Simulation summary

| Formula | System | Method | Remark | Result |
|---|---|---|---|---|
| c-Si | Si_i defect, charge -1, spin 1/2, about C2v symmetry, nucleus: Si with 4 Si at 2.35 to 2.36 Å, 6.72 Å from the atom with the most spin, mean of 4 alike | PBEsol on HSE06 geometries | probably depends on the cell's size; sensitive to the k-mesh | Voronoi spin population of the atom 0.006 electrons |
| 4H-SiC | Cr_Si defect, 4H polytype, charge +1, spin 1/2, on the hexagonal site of Si, about C1 symmetry, nucleus: Si with 4 C at 1.87 to 1.91 Å, 3.1 Å from the atom with the most spin, the higher in isotropic coupling's size of 2 such | HSE06 hybrid DFT | - | Voronoi spin population of the atom 0.008 electrons; spin-up minus spin-down s occupation in the atom's PAW sphere 0.002 electrons; p-projected spin magnetization within the atom's PAW sphere 0.006 electrons |